Calculated properties

amorphous Ga-Zn oxide (Ga:Zn = 1:2), O atom (neighbours Ga at 1.82 Å (which has 3 O), Zn at 1.97 Å (5 O), Zn at 2.04 Å (4 O); 2.98 Å from the defect) at an O vacancy holding one H (charge 0; as H on metal; the missing O was bonded to 1 Ga and 2 Zn; nearest metals Zn at 1.2 Å, Ga at 1.7 Å, Zn at 2.5 Å, Zn at 3.3 Å and Ga at 3.4 Å) by r2SCAN (remark: not checked against measurements; a learned potential made the glass; it may ionize in a larger cell; this form is never the stable one in HSE06) → A_iso(¹⁷O) -54.2 MHz, smallest-magnitude principal component of the oxygen-17 hyperfine interaction -42.4 MHz, intermediate-magnitude principal value of the ¹⁷O hyperfine tensor -42.7 MHz, ¹⁷O hyperfine tensor eigenvalue of greatest magnitude -77.6 MHz
amorphous Ga-Zn oxide (Ga:Zn = 5:1), O atom (bonded to 3 Ga; 3.30 Å from the defect) at interstitial H (charge +1; as a hydroxyl; nearest metals Ga at 2.5 Å, Ga at 2.6 Å, Ga at 3.1 Å, Ga at 3.4 Å and Ga at 3.5 Å) by r2SCAN (remark: such values missed their lab check; a learned potential made the glass) → oxygen-17 quadrupolar coupling C_Q 5.60 MHz, EFG asymmetry parameter η 0.15
gaseous Ti(OtBu)4⁺, doublet, cation of: tetrakis(tert-butoxo)titanium by ωB97X-D3(BJ) → Hirshfeld partial charge on titanium 0.63 e, least positive Hirshfeld charge on one tert-butoxo ligand -0.02 e, most positive Hirshfeld charge on one tert-butoxo ligand 0.41 e, net Hirshfeld spin population at the Ti site 0.00, lowest Hirshfeld spin population on one tert-butoxo ligand 0.00, highest Hirshfeld spin population on one tert-butoxo ligand 0.95
amorphous phase of In-Ga-Zn-O with 2:3:1 cation stoichiometry, O atom (neighbours Ga at 1.96 Å (which has 5 O), Zn at 2.06 Å (5 O), In at 2.11 Å (5 O), In at 2.32 Å (5 O); 2.42 Å from the defect) at an O vacancy (charge +2; the missing O was bonded to 2 In, 1 Ga and 1 Zn; nearest metals In at 2.1 Å, Ga at 2.2 Å, In at 2.3 Å, Zn at 2.6 Å and In at 3.2 Å), 1 eV broadening, energy scale calibrated to ZnO's measured peak by r2SCAN with a full core hole (remark: not checked against measurements; a learned potential made the glass) → O K-edge absorption cross section at the 1st of 2 peaks 1.08 Mb, O K-edge absorption cross section at the 2nd of 2 peaks 0.74 Mb
dissociation of [CeF₃(H₂O)₅]⁺ into [CeF₃(OH)(H₂O)₃], H₂O and H⁺ in water by ωB97M-V/C-PCM//B3LYP-D4 with no outer waters and a literature proton hydration energy (remark: the same calculation in ωB97M-V/SMD missed its lab check) → pKa (25 °C) -0.3
wurtzite GaN [P63mc], Fe on Ga's site next to Mg on Ga's site, charge -1, spin 5/2, about Cs symmetry, nucleus: Ga with 4 N at 1.91 to 1.96 Å, 3.16 Å from the atom with the most spin, mean of 2 alike by DD-PBE0 on HSE06 geometries (remark: the isotropic part lacks core polarization) → isotropic hyperfine parameter a(⁶⁹Ga) 9.43 MHz, b(⁶⁹Ga) (axial hf term, A∥ = a + 2b) 1.43 MHz
perovskite CaTiO3 with 6 Pb for Ca in 8 formula units, one quasi-random cell, stress-free, space group Pmm2 by PBEsol (remark: not checked against measurements; functionals give different forms of the perovskite cell) → wavenumber of the lowest-lying optic mode at the Brillouin-zone centre (40-atom cell, no LO–TO splitting) 53 1/cm, highest long-wavelength optical phonon frequency (40-atom cell, no longitudinal-transverse splitting) 848 1/cm
one adsorbed Al atom on a (110)-oriented W substrate compressed by 1.5% along both in-plane directions by transition-state theory on RPBE with r2SCAN+rVV10's prefactor (remark: not checked against measurements) → hop frequency per pathway in the easiest direction at 25 °C 12000 s⁻¹, hop frequency per pathway in the easiest direction at 100 °C 650000 s⁻¹, hop frequency per pathway in the easiest direction at 250 °C 6.1e+07 s⁻¹, hop frequency per pathway in the easiest direction at 400 °C 7.6e+08 s⁻¹
MoP [No. 187], interstitial vanadium by RPBE on r2SCAN geometries (remark: not checked against measurements) → V defect formation energy (reference: elemental bulk V) 4.89 eV
interstitial In atom in the vicinity of the a-HfO₂/a-InGaZn₄O₇ interface, 2.7 Å into the amorphous HfO2 from interface 1, bonded to 5 O at charge +3, bonded to 2 Hf + 3 O at charge +1 by HSE06 (remark: one site in one model; one charge is only metastable; not converged with the cell's size; this method missed its lab check; includes rebonding) → mass-weighted atomic displacement on charge capture or emission, ΔQ (+3/+1) 27.6 amu^½ Å
a single Co adatom at an A step (with a square microfacet) of Mg(0001) by transition-state theory on r2SCAN+rVV10 (remark: this method missed its lab check on barriers; the adatom is metastable, as it's lower once it enters or rearranges the surface; the prefactor is assumed, and may be tenfold off; only a scale, as the barrier is under 3 kT) → per-path rate constant for interlayer exchange down the step at 25 °C 1.4e+12 s⁻¹, per-path rate constant for interlayer exchange down the step at 100 °C 1.4e+12 s⁻¹, per-path rate constant for interlayer exchange down the step at 250 °C 1.5e+12 s⁻¹, per-path rate constant for interlayer exchange down the step at 400 °C 1.6e+12 s⁻¹
single Co adatom on Mo(110) with Zr in a quarter of its top layer by transition-state theory on RPBE with r2SCAN+rVV10's prefactor (remark: not checked against measurements; functionals disagree on its spin; the added element's arrangement is assumed) → hop frequency per pathway in the easiest direction at 25 °C 9.3e-06 s⁻¹, hop frequency per pathway in the easiest direction at 100 °C 0.032 s⁻¹, hop frequency per pathway in the easiest direction at 250 °C 350 s⁻¹, hop frequency per pathway in the easiest direction at 400 °C 61000 s⁻¹